Calculated properties

C$_8$Si$_7$Zr (P3m1, trigonal) by HSE06@PBE => computed min. direct gap 1.846 eV
LuO$_6$Y$_3$ (R3, rhombohedral), +3.6% biaxial strain in (0001), no Poisson relaxation by HSE06@PBE => computed min. direct gap 5.623 eV